## orthorhombic ordered Zr0.5Ti0.5TaSi2 (Pmm2), at the lattice parameters of ZrTiV2Si4
DFT-LDA results
calculated band gap: 0.00 eV

## SrPbBi4O8 (Amm2)
DFT (PBE) results
calculated band gap: 1.02 eV

## monoclinic YInB2N4 (Cm), at 10 GPa
DFT (PBE) results
calculated band gap: 0.82 eV

## monoclinic ordered Zr0.25Ti0.75O2 (P2), ε_[001] = +0.8%, uniaxial
HSE03 results
calculated band gap: 4.07 eV

## rhombohedral RuNi (R-3m)
revTPSS results
calculated band gap: 0.00 eV

## MgZnS2 (P-4m2)
WC results
calculated band gap: 2.52 eV

## orthorhombic HfGeO4 (Cmmm), (001) in-plane biaxial strain of +1.5%
DFT-LDA results
calculated band gap: 1.58 eV

## monoclinic Cs3Bi2 (C2/c)
r2SCAN meta-GGA results
calculated band gap: 0.00 eV

## trigonal Mg6S4TeSe (P3), (0001) in-plane biaxial strain of -2.4%
PBE0@PBE results
calculated band gap: 4.25 eV

## SrFI (P63/mmc)
DFT (PBE) results
calculated band gap: 3.69 eV

## monoclinic SnPtTe4 (P2/m)
HSE06 hybrid DFT results
calculated band gap: 0.00 eV

## monoclinic ordered Hf0.5Zr0.5Cl4 (P2), (001) in-plane biaxial strain of -1.5%
rev-vdW-DF2 results
calculated band gap: 3.45 eV

## NaCl-type SnS, (001) in-plane biaxial strain of +2%
DFT (PBE) results
calculated band gap: 0.00 eV
experimental value: unstrained SnS (orthorhombic, Pnma): band gap = 1.08 eV (single crystal, 300 K, indirect, optical absorption)

## monoclinic MnSnTa2O8 (C2/m), (100) in-plane biaxial strain of +2.4%
B3LYP results
calculated band gap: 3.40 eV

## cubic YH3, (001) in-plane biaxial strain of -2.4%
DFT (PBEsol) results
calculated band gap: 0.00 eV
experimental value: unstrained YH3 (P-3c1): band gap = 2.45 eV

## cubic CoIrAl2 (Fm-3m), at the lattice parameters of LiIrAl2
DFT (PBEsol) results
calculated band gap: 0.00 eV